First-principles data

[HSE06] alpha-Al2O3 (R-3c), C on O's site next to a vacancy of O, charge +1, spin 1/2, about C1 symmetry, nucleus: Al with 5 O at 1.84 to 2.06 Å and 1 C at 2.08 Å, 2.08 Å from the atom with the most spin: quadrupole coupling eQVzz/h of ²⁷Al = -6.18 MHz, field-gradient asymmetry η = 0.50, net spin on the atom (in its Voronoi cell) = 0.044 electrons, net s spin on the atom (in its PAW sphere) = 0.009 electrons, net p spin on the atom (in its PAW sphere) = 0.015 electrons, net d spin on the atom (in its PAW sphere) = 0.008 electrons
[HSE06] wurtzite aluminium nitride (P6_3mc), interstitial H next to an Al vacancy, charge 0, spin 1, about Cs symmetry, nucleus: Al with 4 N at 1.87 to 1.89 Å, 1.87 Å from the atom with the most spin, mean of 2 alike, the higher in isotropic coupling's size of 2 such: quadrupole coupling eQVzz/h of ²⁷Al = 2.66 MHz, field-gradient asymmetry η = 0.72, net spin on the atom (in its Voronoi cell) = 0.000 electrons, net s spin on the atom (in its PAW sphere) = -0.003 electrons, net p spin on the atom (in its PAW sphere) = -0.005 electrons, net d spin on the atom (in its PAW sphere) = 0.004 electrons